DFT results

NiAl (nickel monoaluminide) in R-3m, (10-10) slab, 4.7 Å film by DFT-r2SCAN (remark: doubtful: it includes the strain energy of another functional's geometry) -> E_surf 1.5 J m⁻²
Fe2CoPt3Ni2 intermetallic in Fmm2 by DFT-PBEsol -> near-Fermi-level density of states (DOS, window half-width ≈ 0.4 eV) 0.950 states/eV per atom, spin polarisation of the electronic states near the Fermi level -48.43 %, highest spin magnetic moment among all atomic sites 2.851 μ_B, energy of mixing ΔE_mix (reference states: FePt2Ni and FeCo2Ni, both in space group Pmm2) -1.435 meV atom⁻¹
L12 NbZn3 by DFT-PBEsol -> near-Fermi-level density of states (DOS, window half-width ≈ 0.4 eV) 0.355 states/eV per atom
TiNi3-type ThPd3 in P63/mmc, neutral Pd vacancy (site 1 of 2), 32-atom cell, Pd-rich by MACE-MPA-0 (machine-learned potential) -> formation energy E_f 1.8 eV